Mg<sub>2</sub>HgSnSe<sub>4</sub> in Pmm2, #25 by LDA (remark: doubtful: it includes the strain energy of another functional's geometry) => formation energy -0.74 eV/atom